DFT results

formula  space group  theory  result
La3PSe2  C2/c  r2SCAN+rVV10  lanthanum 5d density of states at the Fermi energy per eV per lanthanum atom 0.61; lanthanum 4f density of states at the Fermi energy per eV per lanthanum atom 0.12; phosphorus 3p density of states at the Fermi energy per eV per phosphorus atom 0.067; selenium 4p density of states at the Fermi energy per eV per selenium atom 0.052
Nb5SnSe8  #12  r2SCAN  tin 5s density of states at the Fermi energy per eV per tin atom 0.015; tin 5p density of states at the Fermi energy per eV per tin atom 0.29; niobium 4d density of states at the Fermi energy per eV per niobium atom 0.77; selenium 4p density of states at the Fermi energy per eV per selenium atom 0.10
Mg2RuZn3  R-3m  r2SCAN  ruthenium 4d density of states at the Fermi energy per eV per ruthenium atom 0.50; zinc 3d density of states at the Fermi energy per eV per zinc atom 0.008
PtSrAs  #109  r2SCAN  strontium 4d density of states at the Fermi energy per eV per strontium atom 0.19; platinum 5d density of states at the Fermi energy per eV per platinum atom 0.33; arsenic 4s density of states at the Fermi energy per eV per arsenic atom 0.021; arsenic 4p density of states at the Fermi energy per eV per arsenic atom 0.46
dimolybdenum phosphide (Mo2P)  #11  r2SCAN  molybdenum 4d density of states at the Fermi energy per eV per molybdenum atom 0.67; phosphorus 3p density of states at the Fermi energy per eV per phosphorus atom 0.077
ZnAu4Mg2Ba  #166  r2SCAN  barium 5d density of states at the Fermi energy per eV per barium atom 0.79; gold 5d density of states at the Fermi energy per eV per gold atom 0.049; zinc 3d density of states at the Fermi energy per eV per zinc atom 0.004
Ru3Ta  #62  r2SCAN  tantalum 5d density of states at the Fermi energy per eV per tantalum atom 0.49; ruthenium 4d density of states at the Fermi energy per eV per ruthenium atom 0.67
Dy2RuB6  Pbam  r2SCAN  dysprosium 5d density of states at the Fermi energy per eV per dysprosium atom 0.19; ruthenium 4d density of states at the Fermi energy per eV per ruthenium atom 0.14; boron 2p density of states at the Fermi energy per eV per boron atom 0.033
Cu4Sr2Ge3Sb  #115  r2SCAN  strontium 4d density of states at the Fermi energy per eV per strontium atom 0.35; copper 3d density of states at the Fermi energy per eV per copper atom 0.15; germanium 4s density of states at the Fermi energy per eV per germanium atom 0.042; germanium 4p density of states at the Fermi energy per eV per germanium atom 0.58; antimony 5s density of states at the Fermi energy per eV per antimony atom 0.060; antimony 5p density of states at the Fermi energy per eV per antimony atom 0.29
MnCoAgCl6  #163  r2SCAN+U  silver 4d density of states at the Fermi energy per eV per silver atom 0.50; cobalt 3d density of states at the Fermi energy per eV per cobalt atom 0.045; manganese 3d density of states at the Fermi energy per eV per manganese atom 0.50; chlorine 3p density of states at the Fermi energy per eV per chlorine atom 0.29
Ca2Rh4Ge3Sb  P-4m2  r2SCAN  calcium 3d density of states at the Fermi energy per eV per calcium atom 0.35; rhodium 4d density of states at the Fermi energy per eV per rhodium atom 0.46; germanium 4s density of states at the Fermi energy per eV per germanium atom 0.051; germanium 4p density of states at the Fermi energy per eV per germanium atom 0.37; antimony 5s density of states at the Fermi energy per eV per antimony atom 0.037; antimony 5p density of states at the Fermi energy per eV per antimony atom 0.43
CaBi2Cu2O4Te2  I4/mmm  r2SCAN+rVV10  calcium 3d density of states at the Fermi energy per eV per calcium atom 0.020; bismuth 6s density of states at the Fermi energy per eV per bismuth atom 0.081; bismuth 6p density of states at the Fermi energy per eV per bismuth atom 0.048; copper 3d density of states at the Fermi energy per eV per copper atom 0.22; oxygen 2p density of states at the Fermi energy per eV per oxygen atom 0.32; tellurium 5s density of states at the Fermi energy per eV per tellurium atom 0.007